First-principles data

Within transition-state theory on rev-vdW-DF2//r²SCAN+rVV10, the reaction O-H* + Hf(NMe2)4 → O-Hf(NMe2)3* + HNMe2 (Hf(NMe2)4 = tetrakis(dimethylamido)hafnium) at a full inhibitor layer of butylphosphonic acid (bound by BuPO3H2 + OH* → PC4H10O3* + H2O; 3.4 per nm²), less one molecule per cell, on amorphous SiO2 with 4.1 OH per nm² (1.45 nm² cell, gas at 10 Pa) (remark: not checked against measurements; a higher saddle may lie on the way; an unconfirmed saddle; one patch of a glass that a learned potential made; the slab has a lower form; with estimated vibrations) is found to have a base-10 logarithm of the unimolecular rate constant from the adsorbed state in s⁻¹ at 250 °C of 7.3.
Within transition-state theory on HSE06-D3(BJ)//r²SCAN+rVV10, the reaction N-H* + Hf(MeCp)2Me(OMe) → N-Hf(MeCp)2Me* + MeOH (Hf(MeCp)2Me(OMe) = methoxo(methyl)bis(methylcyclopentadienyl)hafnium) at a full inhibitor layer of acetylacetone (enol) (bound by Hacac + NH2* → C5H7O2* + NH3; 3.4 per nm²), less one molecule per cell, on amorphous Si3N4 with 4.3 NH2 and 4.3 NH per nm² (1.16 nm² cell, gas at 10 Pa) (remark: not checked against measurements; a higher saddle may lie on the way; a spectator ligand has slipped on or left its metal; its edge-sharing tetrahedra may be unusually reactive; one patch of a glass that a learned potential made; the slab has a lower form; with estimated vibrations) is found to have a base-10 logarithm of the unimolecular rate constant from the adsorbed state in s⁻¹ at 250 °C of -23.8.
Within transition-state theory on rev-vdW-DF2//r²SCAN+rVV10, the reaction Mo(NtBu)2(NMe2)2 → Mo(NtBu)2(NMe2)* + NMe2* (Mo(NtBu)2(NMe2)2 = bis(tert-butylimido)bis(dimethylamido)molybdenum) at a full inhibitor layer of ethanol (bound by EtOH → C2H5O* + ½ H2; 6.7 per nm²) on clean W(110) (supercell area 1.48 nm², p_gas = 10 Pa) (remark: not checked against measurements; a higher saddle may lie on the way; an unconfirmed saddle; the inhibitors move aside, over an unknown barrier; with estimated vibrations) is found to have a base-10 logarithm of the unimolecular rate constant from the adsorbed state in s⁻¹ at 250 °C of -31.4.
Within transition-state theory on HSE06-D3(BJ)//r²SCAN+rVV10, the reaction Ru(dmpd)2 → Ru(dmpd)* + dmpd* (Ru(dmpd)2 = bis(2,4-dimethylpentadienyl)ruthenium) on non-crystalline HfO2 with 6.7 surface OH groups per square nanometer (supercell area 1.19 nm², p_gas = 10 Pa) (remark: r2SCAN+rVV10 missed its lab check on sticking probabilities; a lower path may exist; crowded by its periodic images; one patch of a glass that a learned potential made; other bonds change too; the saddle may be that of another motion; with estimated vibrations) is found to have a base-10 logarithm of the unimolecular rate constant from the adsorbed state in s⁻¹ at 250 °C of -16.3.